Calculated properties

At the r2SCAN+rVV10 level, the Rb5Gd2Sc3O10(011) surface [No. 63] shows a specific surface energy of 0.9 J m⁻².
According to PBEsol, LiSr2(SO4)2(OH) [No. 1] has a net magnetic moment μ of 0.0 μB/atom.
According to r2SCAN, a neutral Al vacancy in ReAlSi [P4/nmm] (remark: unsure) has a ΔM_tot per vacancy of 0.00 μB.
According to r2SCAN+rVV10, 2H-barium manganite [No. 194] has a K0 of 99 GPa.